Simulation summary

Y3SbS6 (R-3, No. 148) by r2SCAN+rVV10 -> magnetic moment per atom 0.00 μB per atom
NaYMgWO6 (P21) by r2SCAN+U -> magnetic moment per atom 0.00 μB per atom